When C_i near the SiO2/4H-SiC(11-20) interface (depth 6.3 Å in 4H-SiC (interface 2), coordination 1C+2Si for q = +2, 1C+3Si for q = -2) is calculated with hybrid DFT (HSE06) (remark: one site in one model; this method missed its lab check; includes rebonding), the vertical (+1 → 0) level relative to the valence band maximum of 4H-SiC is 2.15 eV, the relaxation energy after the vertical transition from charge +1 to 0 is 0.55 eV, the vertical (0 → +1) level relative to the valence band maximum of 4H-SiC is 1.03 eV, the relaxation energy after the vertical transition from charge 0 to +1 is 0.57 eV and the total mass-weighted displacement, +1/0 is 10.0 amu^½ Å.
We ran hybrid DFT (HSE06) on interstitial C near the interface of Al2O3 on 4H-SiC(0001) (1.1 Å into the amorphous Al2O3 from interface 1, the Si face, (0001), of 4H-SiC against Al2O3, bonded to 1 Al + 2 O at charge +2, bonded to 3 Al + 1 O at charge -2) (remark: one site in one model; a metastable level; includes a wider rearrangement of the stack; the defect moves or rebonds away from this site; not converged with the cell's size; its depth differs with its charge; this method missed its lab check; includes rebonding) and found that its vertical (-2 → -1) level relative to the valence band maximum of 4H-SiC is 0.02 eV, its relaxation energy after the vertical transition from charge -2 to -1 is 1.76 eV and its total mass-weighted displacement, -1/-2 is 22.5 amu^½ Å.